When the reaction O-H* + BCl3 → O-BCl2* + HCl (first ligand exchange) on amorphous SiO2 with 4.1 OH groups per square nanometer (surface cell area 1.45 nm²) is calculated with r²SCAN+rVV10 (remark: this method missed its lab check on barriers; one patch of a glass that a learned potential made), the surface reaction barrier from the adsorbed reactant, E_act is 0.30 eV, the TS energy vs. separated reactants is -0.54 eV, the activation energy of the reverse reaction starting from an intermediate is 0.32 eV and the energetic span δE, max(E_j − E_i) with state j after state i, desorption included is 0.40 eV. When the reaction Si-H* + MgCp2 → Si-Mg(C5H5)* + CpH (ligand exchange on a hydrogen-ended surface) on (111)-oriented silicon with H termination (1 H per surface Si) (1.15 nm² surface cell) is calculated with r²SCAN+rVV10 (remark: not checked against measurements), the E(TS) − E(adsorbed reactants) is 1.47 eV, the energy of the transition state with respect to the infinitely separated reactants is 1.10 eV, the transition-state energy relative to the adsorbed products is 0.78 eV and the overall barrier height including desorption, max(E_j − E_i) over all states i and later states j is 1.47 eV. When the reaction BH2* → BH* + H* (decomposition of an adsorbed fragment; the group's H moves to a surface Si atom that is three or more bonds from its site, and its B atom bonds to a surface Si atom that is two bonds from its site) at the two atoms of one dimer (Si-BH2 and Ge-H) on (001)-(2×1) surface of Si, clean away from the reaction site (surface cell area 2.36 nm²) is calculated with rev-vdW-DF2//r²SCAN+rVV10 (remark: r2SCAN+rVV10 missed its lab check on barriers; the starting surface may have a lower form), the E_act is 1.04 eV and the reverse activation barrier E_a(rev) is 1.92 eV.